| crystal | symmetry | functional | result |
|---|---|---|---|
| Cr8O21 | P-1 | r2SCAN+U with independent particles and r2SCAN+U's gap, at long wavelengths | zero-frequency birefringence at the independent-particle level 0.099; static refractive index in the independent-particle approximation 2.43 |
| CrLaOS₂ | Pnma, No. 62 | an independent-particle absorption spectrum (r2SCAN, shifted to HSE06's gap) | zero-frequency birefringence at the independent-particle level 0.262; polarization anisotropy of the absorption onset 0.15 eV; static refractive index in the independent-particle approximation 2.68; high-frequency dielectric constant ε∞ in the independent-particle approximation 7.20; photovoltaic efficiency limit for an absorber thickness of 50 nm 7.2 %; theoretical absorption onset offset E_onset − Eg 0.48 eV |
| SnMgNa₂Te₄ | I4̄2m, No. 121 | r2SCAN+rVV10 with independent particles and G0W0's gap, at long wavelengths | zero-frequency birefringence at the independent-particle level 0.242; static refractive index in the independent-particle approximation 2.66 |
| ScAl3N4 | Pmn21 | r2SCAN with independent particles and HSE06's gap, at long wavelengths | zero-frequency birefringence at the independent-particle level 0.014; static refractive index in the independent-particle approximation 2.12 |
| InNaTe₂ | I4/mcm, No. 140 | an independent-particle absorption spectrum (r2SCAN+rVV10, shifted to HSE06's gap) | zero-frequency birefringence at the independent-particle level 0.316; polarization anisotropy of the absorption onset 0.19 eV; static refractive index in the independent-particle approximation 2.86; high-frequency dielectric constant ε∞ in the independent-particle approximation 8.20; photovoltaic efficiency limit for an absorber thickness of 50 nm 5.6 %; theoretical absorption onset offset E_onset − Eg 1.00 eV |
| Mo₂LiO₄ | Imma, No. 74 | r2SCAN+U with independent particles and r2SCAN+U's gap, at long wavelengths | zero-frequency birefringence at the independent-particle level 0.141; static refractive index in the independent-particle approximation 2.30 |
| ScV2O6 | Cm | r2SCAN+U with independent particles and r2SCAN+U's gap, at long wavelengths | zero-frequency birefringence at the independent-particle level 0.318; static refractive index in the independent-particle approximation 2.54 |
| AgPtPS2 | Cmc21 | r2SCAN with independent particles and HSE06's gap, at long wavelengths | zero-frequency birefringence at the independent-particle level 0.058; static refractive index in the independent-particle approximation 3.59 |
| AlCdCuTe₃ | Cm, No. 8 | r2SCAN with independent particles and HSE06's gap, at long wavelengths | zero-frequency birefringence at the independent-particle level 0.074; static refractive index in the independent-particle approximation 2.80 |
| CdTiB₂O₆ | R3̄, No. 148 | r2SCAN with independent particles and HSE06's gap, at long wavelengths | zero-frequency birefringence at the independent-particle level 0.098; static refractive index in the independent-particle approximation 1.97 |
| ScSbTe₃ | R3m, No. 160 | r2SCAN with independent particles and HSE06's gap, at long wavelengths | zero-frequency birefringence at the independent-particle level 0.239; static refractive index in the independent-particle approximation 4.53 |
| murdochite-type Ni6MnO8 | Fm-3m | r2SCAN+U with independent particles and r2SCAN+U's gap, at long wavelengths | zero-frequency birefringence at the independent-particle level 0.006; static refractive index in the independent-particle approximation 2.35 |
| CsTeSe₃ | P2₁/c, No. 14 | r2SCAN+rVV10 with independent particles and HSE06's gap, at long wavelengths | zero-frequency birefringence at the independent-particle level 0.634; static refractive index in the independent-particle approximation 2.96 |
| aluminum molybdate | Pbcn, No. 60 | r2SCAN with independent particles and HSE06's gap, at long wavelengths | zero-frequency birefringence at the independent-particle level 0.007; static refractive index in the independent-particle approximation 1.88 |
| MnCsH₃ | P6₃/mmc, No. 194 | r2SCAN with independent particles and HSE06's gap, at long wavelengths | zero-frequency birefringence at the independent-particle level 0.219; static refractive index in the independent-particle approximation 1.90 |
| InSiS₃ | P1, No. 1 | r2SCAN+rVV10 with independent particles and HSE06's gap, at long wavelengths | zero-frequency birefringence at the independent-particle level 0.059; static refractive index in the independent-particle approximation 2.41 |